crystal; symmetry; system; theory; remark; calculated energy band gap [eV]
tetragonal Ti₅In₂Bi; I4/mmm; -; HSE; -; 0.00
orthorhombic Li₂RuSnO₆; Pnn2; -; HSE; doubtful; 1.07
orthorhombic Zr₂AuB₂; Cmmm; (110) face, 9.1 Å thin film; HSE; -; 0.00
cubic BaPdSn; P2₁3; (001) face, 7.1 Å thin film; r²SCAN; -; 0.00